HPOF2 in No. 61 | r2SCAN+rVV10 | heat of formation: -2.0 eV/atom
Ce2NdTb3N6 (cerium neodymium terbium nitride) in No. 12 | r2SCAN | heat of formation: -1.8 eV/atom
La8Rh2C (lanthanum rhodium carbide) in No. 12 | r2SCAN | heat of formation: -0.4 eV/atom
Zn-Ga-Al compound Zn4Ga5Al2 in No. 71 | r2SCAN | heat of formation: 0.1 eV/atom
RbKSrH4 (rubidium potassium strontium hydride) in No. 107 | r2SCAN+rVV10 | heat of formation: -0.4 eV/atom
Rb2La2CeS6 in C2/m | r2SCAN+rVV10 | heat of formation: -2.1 eV/atom
BaCo2Si2O7 in No. 15 | r2SCAN+U | heat of formation: -2.6 eV/atom
La-Co-Ag-In compound La2CoAgIn in No. 123 | r2SCAN | heat of formation: -0.2 eV/atom
Ir-In-Ga compound Ir2InGa2 in No. 139 | r2SCAN | heat of formation: -0.3 eV/atom
BaUI6 in Cc | r2SCAN+rVV10 | heat of formation: -1.4 eV/atom
Y-Zr-Ru-Bi compound Y3Zr3RuBi2 in No. 189 | r2SCAN+rVV10 | heat of formation: -0.6 eV/atom
GdRuO4 (gadolinium ruthenium oxide) in No. 15 | r2SCAN | heat of formation: -2.2 eV/atom
SrPb2SnBr8 in P2/m | r2SCAN+rVV10 | heat of formation: -1.3 eV/atom
C10H20N6NiO8S2 in No. 2 | r2SCAN+rVV10 | heat of formation: -0.5 eV/atom
C11H14N4O9 in No. 4 | r2SCAN+rVV10 | heat of formation: -0.3 eV/atom
C15H14O2 in No. 2 | r2SCAN+rVV10 | heat of formation: -0.2 eV/atom
C12H24Cl4CuN6O8S2 in No. 2 | r2SCAN+rVV10 | heat of formation: -0.5 eV/atom
Ta-V-Cr compound Ta2V3Cr in No. 166 | r2SCAN | heat of formation: -0.1 eV/atom
Ca-Pd-Zn-Al compound Ca2Pd2ZnAl in No. 72 | r2SCAN | heat of formation: -0.6 eV/atom
Fe-Pd-Pt compound Fe4Pd5Pt4 in No. 87 | r2SCAN | heat of formation: -0.2 eV/atom
KLi2ScCl6 (potassium lithium scandium chloride) in No. 146 | r2SCAN | heat of formation: -2.2 eV/atom
K2Er4Cu4S9 (potassium erbium copper sulfide) in No. 12 | r2SCAN | heat of formation: -1.7 eV/atom
Ti3V2Mo3 in Immm | r2SCAN | heat of formation: 0.0 eV/atom
Ac-Mg-In compound AcMg4In2 in No. 166 | r2SCAN | heat of formation: -0.3 eV/atom